Computed values

When decohesion between adjacent (001) planes in BaTiO₃ (BTO) [P4mm] (tetragonal perovskite structure, cut between atomic planes 1.97 Å apart, with O outermost on one side and Ba on the other) is calculated with r²SCAN+rVV10 on r²SCAN geometries (remark: not checked against measurements; in r2SCAN the structure is unstable, or nearly so, even before it's strained), the σ_max of the rigid traction–separation curve (estimated at the r²SCAN peak position) is 14.8 GPa.
We ran HSE06 on Sb in an interstitial position in sinoite (disilicon dinitride oxide) (in the lowest form on its migration path) (remark: a rival form or path lies close; not checked against measurements) and found that its lowest principal value of the defect elastic dipole, q = -1, Fermi energy at the valence-band maximum (expansion positive) is 8.0 eV, its median eigenvalue of P_ij for q = -1 and E_F = E_v (positive = lattice expansion) is 12.2 eV and its elastic dipole tensor, max. principal value (q = -1, E_F at VBM, > 0 for expansion) is 35.9 eV.
When O-site Te in alpha-aluminum oxide (net spin 1 μB at charge +3 and 0 μB at charge +2, in a metastable form at charge +3) is calculated with HISS (remark: one charge is never the lowest (negative U); such values missed their lab check), the luminescence band width at 0 K for capture of an electron by the defect with charge +3 is 0.72 eV and the full width at half maximum of the emission band at 0 K for hole capture at charge +2 is 0.64 eV.
When the aqueous cleavage of the Ge-Ge bond of Ge(OGeH3)3-GeH3 (a cluster model of germanium under its native oxide) by F⁻ (3 further explicit waters, etchant at 1 mol/L, associative path) is calculated with PBE0-D3(BJ)/SMD//B3LYP-D4 (remark: this method missed its lab check), the ΔG_RC relative to isolated reactants (T = 25 °C) is 33.0 kJ mol⁻¹, the ΔG_TS1 relative to the sum of the isolated reactants (Ge–F bond making, T = 25 °C) is 50.0 kJ mol⁻¹, the G(first intermediate, adduct) − G(separated reactants) at 25 °C is 43.6 kJ mol⁻¹, the ΔG of the second intermediate vs. separated reactants (bond broken, new group bound to the center, 25 °C) is 131.1 kJ mol⁻¹, the Gibbs free energy of intermediate 3 (bond cleaved, new group on the central atom) relative to the separated reactants at 25 °C is 121.1 kJ mol⁻¹ and the ΔG‡ of TS4 (H transfer) measured from the separated reactants at 25 °C is 125.6 kJ mol⁻¹.
When SiI4 adsorbed on Si/Ti-terminated Ti5Si3(0001) is calculated with optB88-vdW//rev-vdW-DF2 (remark: the same calculation in rev-vdW-DF2 missed its lab check; the program warned about an electronic state; some starts fell apart, so it may be short-lived), the adsorption energy E_ads (negative = bound) is -2.37 eV and the formation energy referenced to gas-phase HI, SiH₄ and H₂ is -5.11 eV.
When the aqueous cleavage of the Si-O bond of Si(OH)-O at a corner of the cube Si8O12, whose other corners bear H (a cluster model of SiO2) by HF (3 further explicit waters, etchant at 1 mol/L, associative path) is calculated with B3LYP-D4/C-PCM (remark: this method missed its lab check), the Gibbs free energy increase at 25 °C between the two points that define the ωB97M-V barrier is 68.0 kJ mol⁻¹.
We ran r²SCAN molecular dynamics on the recoil ejection of HfF from the surface of fluorinated monoclinic HfO2(001), with 7.6 bridging F per nm², then modified (added HF: 0.9 per nm²) (kick along the outward normal to the group HfF as a whole, which has 4 Hf-O and 2 Hf-F bonds to the surface and whose Hf lies 1.74 Å below the highest atom, 1.06 nm² cell at 0 K, one trajectory after a recoil of 14.12 eV, the departing fragment being the kicked atoms with any ligands that hung on them, less any that have broken away) (remark: may be off, as the trajectory didn't conserve energy well) and found that its total on-site magnetic moment of the departing fragment's atoms at 155.8 fs is 0.00 Bohr magnetons, its total on-site magnetic moment of the departing fragment's atoms at 193.3 fs is 0.00 Bohr magnetons, its total on-site magnetic moment of the departing fragment's atoms at 226.3 fs is 0.00 Bohr magnetons, its total on-site magnetic moment of the departing fragment's atoms at 259.3 fs is 0.00 Bohr magnetons, its total on-site magnetic moment of the departing fragment's atoms at 295.3 fs is 0.00 Bohr magnetons and its total on-site magnetic moment of the departing fragment's atoms at 337.29 fs is 0.00 Bohr magnetons.
When vacant O site in amorphous In–Ga oxide (In:Ga = 1:2) (mean over 11 sites with 1 In + 2 Ga around the O site, Fermi level at the conduction band minimum, against ½O2) is calculated with HSE06 (remark: a learned potential made the glass; not checked against measurements), the E^f (q = +2) is 3.50 eV.
When the reaction Ga(C2H5)3(g) → Ga(C2H5)2* + C2H5* (dissociative adsorption) at two atoms of one trimer (bare As and bare As) on clean InAs(111)B-(2×2) surface (1.92 nm² cell) is calculated with r²SCAN+rVV10, the difference in zero-point energy between the transition state and the adsorbed state is 0.01 eV, the ZPE correction to the apparent activation barrier, measured from the separated reactants is 0.01 eV and the zero-point vibrational energy (ZPVE) correction to the adsorption energy of the reactant before it reacts is 0.00 eV.
We ran HSE06 on a Ta–Al defect pair (Ta_{Zr}–Al_{Zr}) in baddeleyite (zirconium dioxide) (charge +1, spin 1/2, about C1 symmetry, nucleus: Zr with 7 O at 2.04 to 2.31 Å, 2.31 Å from the atom with the most spin) (remark: a lower, rearranged state exists; the isotropic part is numerically unsure by about 3 MHz; the isotropic part lacks core polarization) and found that its A(⁹¹Zr) principal value (smallest in magnitude) is 7.95 MHz, its ⁹¹Zr hyperfine interaction tensor eigenvalue of second-largest magnitude is 8.52 MHz and its A(⁹¹Zr) principal value (largest in magnitude) is 10.1 MHz.
When the F_O defect in amorphous In₂O₃ is calculated with r²SCAN (remark: a learned potential made the glass; not checked against measurements; the sites that gave a value needn't be typical; some of the neutral vacancies are shallow in r2SCAN, and may ionise in a larger cell), the standard deviation over sites of the Fermi level, counted upwards from the conduction band minimum, at which the ion takes two electrons and parts into a neutral O vacancy and a distant ion (charge +1) is 0.21 eV.
When a Zr–Zn defect pair (Zr_{Al}–Zn_{Al}) in AlN (aluminum nitride) (charge +1, spin 1/2, about Cs symmetry, nucleus: Zn with 4 N at 1.96 to 2.18 Å, part of the defect, 2.18 Å from the atom with the most spin) is calculated with DD-PBE0 on HSE06 geometries (remark: the isotropic part lacks core polarization), the ⁶⁷Zn isotropic hyperfine interaction A_iso is -54.5 MHz and the axial component (A∥ − A_iso)/2 of the ⁶⁷Zn hyperfine tensor is 9.41 MHz.
We ran B3LYP-D4/C-PCM on the aqueous oxidation of the Si-H bond of Si-H on the dimer of a nine-atom cage cut from Si(100) and capped with H (a cluster model of silicon) by ClO⁻ (3 further explicit waters, etchant at 1 mol/L, multistep oxidation) (remark: this method missed its lab check; only the oxidant's O transfer was searched, and its Cl transfer may be much faster) and found that its Gibbs free energy increase at 25 °C between the two points that define the ωB97M-V barrier is 74.1 kJ mol⁻¹.
We ran r²SCAN on an O atom (bonded to 1 In and 2 Ga; 2.91 Å from the defect) at an O vacancy holding two H (charge +2; as one H on metal and a hydroxyl; the missing O was bonded to 2 In and 1 Ga; nearest metals Ga at 1.8 Å, In at 2.3 Å, In at 2.9 Å, In at 3.7 Å and Ga at 3.7 Å) in amorphous oxide of In and Ga in the atomic ratio 1:1 (remark: such values missed their lab check; a learned potential made the glass) and found that its C_Q(¹⁷O) is 6.20 MHz and its EFG asymmetry parameter η is 0.23.
We ran r²SCAN on vacancy-assisted Cu migration in Ni₂Al₃ [P3̄m1] (on Ni's site, paired with a vacancy of Ni) (remark: not checked against measurements) and found that its binding energy of the solute–vacancy pair (positive values mean binding) is 0.05 eV.
We ran LAK ΔSCF on r²SCAN geometries on a Ga atom (neighbours O at 1.88, 1.88, 1.94, 1.96 and 2.10 Å; nearest metal Zn at 2.73 Å; 2.7 Å from the defect) at interstitial H (charge +1; as a hydroxyl; nearest metals Zn at 2.3 Å, Zn at 2.5 Å, Ga at 2.7 Å, Ga at 3.0 Å and In at 3.0 Å) in non-crystalline InGaZnO₄ formed by cooling at 270 kelvin per picosecond (remark: not checked against measurements; a learned potential made the glass; without the cell's charged background, about 0.2 eV higher per unit of positive charge) and found that its Ga 2p core-level binding energy shift relative to the Ga average in the defect-free film is 0.55 eV.